First-principles data

Sn3AuCu (space group P-1)
functional: r2SCAN
mean Bader atomic volume of copper: 14.9 Å^3
mean Bader atomic volume of gold: 24.2 Å^3
mean Bader atomic volume of tin: 23.1 Å^3